The (110) surface of CoPt4Ni [P4/mmm] (5.7 Å film) was studied in PBEsol, where its net magnetic moment μ equals 0.63 μ_B/atom.
HfTi3CrN4 [#8] was studied in PBEsol, where its net magnetic moment μ equals 0.03 μ_B/atom.